DFT results

At the r2SCAN+rVV10 level, CsTlCl2 [R-3m, rhombohedral] shows a heat of formation of -1.73 eV atom⁻¹. According to DFT (r2SCAN), Ti3VIr2 [P-3m1, trigonal] has a reflectivity (450 nm) of 59 %, a reflectivity (550 nm) of 60 %, a reflectivity (633 nm) of 60 % and a reflectivity (650 nm) of 59 %. According to DFT (r2SCAN), KSnPS4 [P21/c, monoclinic] has an effective mass of electrons of 0.90 m_0. According to DFT (r2SCAN), Cu3TiS4 [P-43m] has a reflectivity (450 nm) of 47 %, a reflectivity (550 nm) of 31 %, a reflectivity (633 nm) of 38 % and a reflectivity (650 nm) of 37 %. At the r2SCAN+rVV10 level, TlAlTe2 [I4/mcm, tetragonal] shows a shear modulus of 17.2 GPa, a Young's modulus E of 43.1 GPa, a lateral contraction ratio ν of 0.25, a mass density of 6.52 g cm⁻³, a modulus of hydrostatic compression of 28.4 GPa and a universal anisotropy index (5G_V/G_R + K_V/K_R − 6) of 0.38. According to DFT (r2SCAN), SrGa [Pnma, orthorhombic] has a Bader partial charge averaged over Sr sites of 1.30 e and a Bader partial charge averaged over Ga sites of -1.30 e. At the DFT (r2SCAN) level, NiIrZnIn [F-43m, cubic] shows an ε_2^inter(3 eV) of 8.8 and an ε_2^inter(5 eV) of 10. At the DFT (r2SCAN) level, MgGa6Al5 [C2/m, monoclinic] shows a real relative permittivity (n² − k²) at 633 nm of -58 and an imaginary part of the dielectric function at 633 nm of 20.